Computed values

Crystal & Symmetry & System & Method & Density of states N(E) averaged over approximately E$_{F}$ ± 0.4 eV [states/eV per atom] \\
\hline
hafnium lead carbide (Hf$_{2}$PbC) & P6$_{3}$/mmc & N replacing C (N$_{\mathrm{C}}$), 1/8 substitution & TM & 0.389 \\
Nb8 Pb1 & I4/mmm & - & OFR2 & 1.065 \\